DFT results

formula, symmetry, theory, result
rubidium gold antimonide (Rb5AuSb2), R-3m, r2SCAN+rVV10, mean Bader basin volume (Rb) 31.9 Å³; mean Bader basin volume (Au) 39.6 Å³; mean Bader basin volume (Sb) 59.5 Å³
intermetallic LaZr2Zn9, R-3m, r²SCAN, mean Bader basin volume (La) 21.9 Å³; mean Bader basin volume (Zr) 17.1 Å³; mean Bader basin volume (Zn) 16.5 Å³
intermetallic Sc4Ir3Pt, P4/mmm, r²SCAN, mean Bader basin volume (Sc) 9.6 Å³; mean Bader basin volume (Ir) 24.0 Å³; mean Bader basin volume (Pt) 24.3 Å³
Ca2Pd4Sn3Sb, P-4m2, r²SCAN, mean Bader basin volume (Ca) 15.3 Å³; mean Bader basin volume (Pd) 24.0 Å³; mean Bader basin volume (Sn) 24.1 Å³; mean Bader basin volume (Sb) 26.4 Å³
cesium tungsten fluoride (Cs3WF6), P4/mnc, r2SCAN+U, mean Bader basin volume (Cs) 36.2 Å³; mean Bader basin volume (W) 14.0 Å³; mean Bader basin volume (F) 16.9 Å³
radium iridium oxide (Ra3IrO6), C2/m, r²SCAN, mean Bader basin volume (Ra) 27.1 Å³; mean Bader basin volume (Ir) 10.6 Å³; mean Bader basin volume (O) 14.6 Å³
scandium iron carbide (ScFeC), C2/m, r²SCAN, mean Bader basin volume (Sc) 10.0 Å³; mean Bader basin volume (Fe) 12.6 Å³; mean Bader basin volume (C) 12.3 Å³
SrMgAg4Sn2, R-3m, r²SCAN, mean Bader basin volume (Sr) 20.2 Å³; mean Bader basin volume (Mg) 6.2 Å³; mean Bader basin volume (Ag) 24.5 Å³; mean Bader basin volume (Sn) 27.4 Å³
zinc iron tantalum oxide (Zn2FeTa2O8), C2/c, r2SCAN+U, mean Bader basin volume (Zn) 9.4 Å³; mean Bader basin volume (Fe) 9.6 Å³; mean Bader basin volume (Ta) 9.3 Å³; mean Bader basin volume (O) 12.6 Å³
RbErP2O7, P2_1/c, r²SCAN, mean Bader basin volume (Rb) 27.6 Å³; mean Bader basin volume (Er) 12.8 Å³; mean Bader basin volume (P) 2.8 Å³; mean Bader basin volume (O) 17.4 Å³
yttrium hafnium selenide (Y2HfSe5), Pnma, r²SCAN, mean Bader basin volume (Y) 15.2 Å³; mean Bader basin volume (Hf) 13.2 Å³; mean Bader basin volume (Se) 28.5 Å³
intermetallic TiTa5Nb4, P4/mmm, r²SCAN, mean Bader basin volume (Ti) 11.9 Å³; mean Bader basin volume (Ta) 19.7 Å³; mean Bader basin volume (Nb) 17.3 Å³
ordered Rb0.25K0.25Na0.5Li3SiO4, I4/m, r²SCAN, mean Bader basin volume (Rb) 23.2 Å³; mean Bader basin volume (K) 16.1 Å³; mean Bader basin volume (Na) 8.0 Å³; mean Bader basin volume (Li) 3.0 Å³; mean Bader basin volume (Si) 2.8 Å³; mean Bader basin volume (O) 17.2 Å³
MgNiB4, Pbam, r²SCAN, mean Bader basin volume (Mg) 5.0 Å³; mean Bader basin volume (Ni) 9.7 Å³; mean Bader basin volume (B) 9.2 Å³
strontium copper phosphide (SrCu2P4), I4/mmm, r²SCAN, mean Bader basin volume (Sr) 19.8 Å³; mean Bader basin volume (Cu) 14.1 Å³; mean Bader basin volume (P) 20.2 Å³
C10H15NO3, P2_1, r2SCAN+rVV10, mean Bader basin volume (C) 7.2 Å³; mean Bader basin volume (H) 6.0 Å³; mean Bader basin volume (O) 15.5 Å³; mean Bader basin volume (N) 10.6 Å³
intermetallic Ca6Zn5Ga, Cmmm, r²SCAN, mean Bader basin volume (Ca) 15.3 Å³; mean Bader basin volume (Zn) 32.9 Å³; mean Bader basin volume (Ga) 36.3 Å³
Pr3GeO5(PO4), P2_1/c, r²SCAN, mean Bader basin volume (Pr) 17.0 Å³; mean Bader basin volume (Ge) 8.0 Å³; mean Bader basin volume (P) 2.7 Å³; mean Bader basin volume (O) 14.8 Å³
copper ruthenium fluoride (Cu3RuF8), P2_1, r2SCAN+U, mean Bader basin volume (Cu) 10.7 Å³; mean Bader basin volume (Ru) 12.1 Å³; mean Bader basin volume (F) 13.1 Å³
uranium plutonium oxide (UPuO5), C2/c, r2SCAN+U, mean Bader basin volume (U) 14.5 Å³; mean Bader basin volume (Pu) 16.9 Å³; mean Bader basin volume (O) 16.2 Å³
intermetallic TiFe2Ir, F-43m, r²SCAN, mean Bader basin volume (Ti) 8.9 Å³; mean Bader basin volume (Fe) 11.9 Å³; mean Bader basin volume (Ir) 21.0 Å³
NaAt·2H2O, P-1, r2SCAN+rVV10, mean Bader basin volume (Na) 9.0 Å³; mean Bader basin volume (O) 20.3 Å³; mean Bader basin volume (H) 2.9 Å³; mean Bader basin volume (At) 60.4 Å³
intermetallic Ba3PtIn3, C2/m, r²SCAN, mean Bader basin volume (Ba) 32.1 Å³; mean Bader basin volume (Pt) 32.1 Å³; mean Bader basin volume (In) 39.0 Å³
Mg2Ni5P3, Cmc21, r²SCAN, mean Bader basin volume (Mg) 5.2 Å³; mean Bader basin volume (Ni) 12.7 Å³; mean Bader basin volume (P) 17.1 Å³